DFT results

According to DD-r2SCAN, a nearest-neighbor Ga_Hf–Ti_Hf pair in ordered Hf0.5Zr0.5O2 in Pc (atomically ordered alloy, global-minimum geometry for each charge state q) (remark: the pair may not be bound; not checked against measurements) has a triple acceptor level (−2/−3) above Ev of 5.55 eV, a linear pressure coefficient of ε(-2/-3) − E_VBM of 31 meV/GPa and a pressure coefficient of the (-2/-3) transition level relative to the conduction band, as depth below the CBM of -18 meV/GPa. At the r2SCAN+rVV10 with HSE06 band edges + a hydrogenic model with r2SCAN's band mass level, Pb on Bi's site in BiSbTe3 in P2/m (an ordered alloy) (remark: an unsure finite-size correction; spin-orbit coupling matters here, and is left out; this method missed its lab check) shows an acceptor level (0/−1) above Ev of 0.00 eV and an acceptor level (0/−1) below Ec of 0.60 eV.